Simulation summary

Q: What does r²SCAN+rVV10 give for an N atom (bonded to 2 C and Si, and to Hf of the surface; one of 2 alike) of intact adsorbed SiH(NMe2)3 on fluorinated monoclinic HfO2(-111), with 18.3 F per nm² (coverage 0.76 per nm²) (remark: the surface is metastable, as it has a lower form; a bond of the surface opens)?
A: The N–C bond length is 1.49 Å, the N–Si bond length is 1.77 Å, the d(N–Hf_surf) is 2.46 Å and the height above the topmost non-hydrogen atom of the adsorbate-free surface is 1.8 Å.